First-principles data

DFT (r2SCAN) gives SiC in P3m1 a fixed-lattice el-ph contribution to dE_g/dT at 300 K of -0.20 meV/K, a constant-volume zero-point band-gap renormalisation of -194 meV and an electron-phonon renormalization of the band gap at 300 K (fixed lattice) of -221 meV.
DFT (r2SCAN) predicts that AlGaAg2Se4 in #82 has a bandgap temperature coefficient dE_g/dT at 300 K of -0.21 meV/K, a zero-point renormalisation (ZPR) of Eg of -68 meV, a band gap renormalization at 300 K of -98 meV, an Eg(300 K) − Eg(0 K) of -30 meV and a directionally averaged high-frequency permittivity of 6.80.
DFT (r2SCAN) predicts that orthorhombic ZrSrO3 in #62 has a bandgap temperature coefficient dE_g/dT at 300 K of -0.52 meV/K, a zero-point renormalisation (ZPR) of Eg of -551 meV, a band gap renormalization at 300 K of -635 meV, an Eg(300 K) − Eg(0 K) of -84 meV and a directionally averaged high-frequency permittivity of 4.20.
DFT (r2SCAN) gives Sn3GeO8 in #71 a bandgap temperature coefficient dE_g/dT at 300 K of -0.51 meV/K, a zero-point renormalisation (ZPR) of Eg of -395 meV, a band gap renormalization at 300 K of -467 meV, an Eg(300 K) − Eg(0 K) of -72 meV and a directionally averaged high-frequency permittivity of 4.10.
DFT (r2SCAN) gives CdS in #186 a fixed-lattice el-ph contribution to dE_g/dT at 300 K of -0.43 meV/K, a constant-volume zero-point band-gap renormalisation of -88 meV and an electron-phonon renormalization of the band gap at 300 K (fixed lattice) of -185 meV.
DFT (r2SCAN) predicts that Ca2ZnN2 in I4/mmm has a fixed-lattice el-ph contribution to dE_g/dT at 300 K of -0.26 meV/K, a constant-volume zero-point band-gap renormalisation of -209 meV and an electron-phonon renormalization of the band gap at 300 K (fixed lattice) of -247 meV.
DFT (r2SCAN) predicts that cubic BN has a thermal expansion contribution to the band gap temperature coefficient at 300 K of -0.01 meV/K, a thermal-expansion term of the zero-point band-gap renormalisation of -16 meV and a band gap shift at 300 K due to zero-point and thermal lattice expansion of -16 meV.
DFT (r2SCAN) gives ZnSr2S3 in #62 a thermal expansion contribution to the band gap temperature coefficient at 300 K of 0.05 meV/K, a thermal-expansion term of the zero-point band-gap renormalisation of 7 meV and a band gap shift at 300 K due to zero-point and thermal lattice expansion of 21 meV.
DFT (r2SCAN) predicts that spinel Ga2ZnO4 in #227 has a thermal expansion contribution to the band gap temperature coefficient at 300 K of -0.15 meV/K, a thermal-expansion term of the zero-point band-gap renormalisation of -58 meV and a band gap shift at 300 K due to zero-point and thermal lattice expansion of -81 meV.
DFT (r2SCAN) gives Ba3BO3As in #194 a bandgap temperature coefficient dE_g/dT at 300 K of -0.29 meV/K, a zero-point renormalisation (ZPR) of Eg of -168 meV, a band gap renormalization at 300 K of -209 meV, an Eg(300 K) − Eg(0 K) of -41 meV and a directionally averaged high-frequency permittivity of 4.80.
DFT (r2SCAN) predicts that delafossite CuYO2 in #166 has a thermal expansion contribution to the band gap temperature coefficient at 300 K of 0.02 meV/K, a thermal-expansion term of the zero-point band-gap renormalisation of 5 meV and a band gap shift at 300 K due to zero-point and thermal lattice expansion of 10 meV.
DFT (r2SCAN) gives chalcopyrite SnZnAs2 a fixed-lattice el-ph contribution to dE_g/dT at 300 K of -0.17 meV/K, a constant-volume zero-point band-gap renormalisation of -21 meV and an electron-phonon renormalization of the band gap at 300 K (fixed lattice) of -58 meV.
DFT (r2SCAN) predicts that wurtzite-derived MgGeN2 has a fixed-lattice el-ph contribution to dE_g/dT at 300 K of -0.43 meV/K, a constant-volume zero-point band-gap renormalisation of -279 meV and an electron-phonon renormalization of the band gap at 300 K (fixed lattice) of -348 meV.
DFT (r2SCAN) gives InSe3 in #1 a fixed-lattice el-ph contribution to dE_g/dT at 300 K of -0.75 meV/K, a constant-volume zero-point band-gap renormalisation of -83 meV and an electron-phonon renormalization of the band gap at 300 K (fixed lattice) of -267 meV.
DFT (r2SCAN) predicts that chalcopyrite MgGeAs2 has a thermal expansion contribution to the band gap temperature coefficient at 300 K of -0.11 meV/K, a thermal-expansion term of the zero-point band-gap renormalisation of -30 meV and a band gap shift at 300 K due to zero-point and thermal lattice expansion of -46 meV.
DFT (r2SCAN) gives boron subarsenide (B6As) a bandgap temperature coefficient dE_g/dT at 300 K of -0.23 meV/K, a zero-point renormalisation (ZPR) of Eg of -172 meV, a band gap renormalization at 300 K of -202 meV, an Eg(300 K) − Eg(0 K) of -30 meV and a directionally averaged high-frequency permittivity of 7.40.
DFT (r2SCAN) predicts that double perovskite YBa2SbO6 has a bandgap temperature coefficient dE_g/dT at 300 K of -1.47 meV/K, a zero-point renormalisation (ZPR) of Eg of -596 meV, a band gap renormalization at 300 K of -876 meV, an Eg(300 K) − Eg(0 K) of -280 meV and a directionally averaged high-frequency permittivity of 4.00.
DFT (r2SCAN) gives Ga2In6PtO8 in #225 a bandgap temperature coefficient dE_g/dT at 300 K of -0.70 meV/K, a zero-point renormalisation (ZPR) of Eg of -323 meV, a band gap renormalization at 300 K of -469 meV, an Eg(300 K) − Eg(0 K) of -146 meV and a directionally averaged high-frequency permittivity of 6.60.
DFT (r2SCAN) predicts that MgSiAsP in #9 has a thermal expansion contribution to the band gap temperature coefficient at 300 K of 0.05 meV/K, a thermal-expansion term of the zero-point band-gap renormalisation of 12 meV and a band gap shift at 300 K due to zero-point and thermal lattice expansion of 29 meV.
DFT (r2SCAN) gives Al3Fe in #136 a fixed-lattice el-ph contribution to dE_g/dT at 300 K of -0.23 meV/K, a constant-volume zero-point band-gap renormalisation of -66 meV and an electron-phonon renormalization of the band gap at 300 K (fixed lattice) of -106 meV.
DFT (r2SCAN) predicts that ZnAs2 in P21/c has a thermal expansion contribution to the band gap temperature coefficient at 300 K of -0.04 meV/K, a thermal-expansion term of the zero-point band-gap renormalisation of -6 meV and a band gap shift at 300 K due to zero-point and thermal lattice expansion of -14 meV.
DFT (r2SCAN) gives 3R-GaCuO2 a fixed-lattice el-ph contribution to dE_g/dT at 300 K of -0.28 meV/K, a constant-volume zero-point band-gap renormalisation of -204 meV and an electron-phonon renormalization of the band gap at 300 K (fixed lattice) of -255 meV.
DFT (r2SCAN) predicts that Ga2Te5 in #87 has a bandgap temperature coefficient dE_g/dT at 300 K of -0.39 meV/K, a zero-point renormalisation (ZPR) of Eg of -41 meV, a band gap renormalization at 300 K of -131 meV, an Eg(300 K) − Eg(0 K) of -90 meV and a directionally averaged high-frequency permittivity of 13.10.
DFT (r2SCAN) gives Zn2SrAs2 in #164 a thermal expansion contribution to the band gap temperature coefficient at 300 K of -0.13 meV/K, a thermal-expansion term of the zero-point band-gap renormalisation of -16 meV and a band gap shift at 300 K due to zero-point and thermal lattice expansion of -43 meV.
DFT (r2SCAN) gives wurtzstannite SnZnCu2S4 a thermal expansion contribution to the band gap temperature coefficient at 300 K of -0.10 meV/K, a thermal-expansion term of the zero-point band-gap renormalisation of -21 meV and a band gap shift at 300 K due to zero-point and thermal lattice expansion of -39 meV.
DFT (r2SCAN) gives 1T-ZrSe2 a fixed-lattice el-ph contribution to dE_g/dT at 300 K of -0.05 meV/K, a constant-volume zero-point band-gap renormalisation of -59 meV and an electron-phonon renormalization of the band gap at 300 K (fixed lattice) of -56 meV.
DFT (r2SCAN) gives CdErCsTe3 in #63 (remark: 4f levels left out) a fixed-lattice el-ph contribution to dE_g/dT at 300 K of -0.35 meV/K, a constant-volume zero-point band-gap renormalisation of -72 meV and an electron-phonon renormalization of the band gap at 300 K (fixed lattice) of -154 meV.
DFT (r2SCAN) predicts that chalcopyrite AlCuS2 has a fixed-lattice el-ph contribution to dE_g/dT at 300 K of -0.31 meV/K, a constant-volume zero-point band-gap renormalisation of -97 meV and an electron-phonon renormalization of the band gap at 300 K (fixed lattice) of -154 meV.
DFT (r2SCAN) gives pyrite-type SiN2 a bandgap temperature coefficient dE_g/dT at 300 K of -0.42 meV/K, a zero-point renormalisation (ZPR) of Eg of -739 meV, a band gap renormalization at 300 K of -779 meV, an Eg(300 K) − Eg(0 K) of -40 meV and a directionally averaged high-frequency permittivity of 5.20.
DFT (r2SCAN) gives InZn2PN4 in #31 a fixed-lattice el-ph contribution to dE_g/dT at 300 K of -0.34 meV/K, a constant-volume zero-point band-gap renormalisation of -223 meV and an electron-phonon renormalization of the band gap at 300 K (fixed lattice) of -280 meV.
DFT (r2SCAN) predicts that rhombohedral B4C has a bandgap temperature coefficient dE_g/dT at 300 K of -0.17 meV/K, a zero-point renormalisation (ZPR) of Eg of -245 meV, a band gap renormalization at 300 K of -263 meV, an Eg(300 K) − Eg(0 K) of -18 meV and a directionally averaged high-frequency permittivity of 7.80.
DFT (r2SCAN) predicts that ZnMg3O4 in #123 has a bandgap temperature coefficient dE_g/dT at 300 K of -0.62 meV/K, a zero-point renormalisation (ZPR) of Eg of -500 meV, a band gap renormalization at 300 K of -582 meV, an Eg(300 K) − Eg(0 K) of -82 meV and a directionally averaged high-frequency permittivity of 3.40.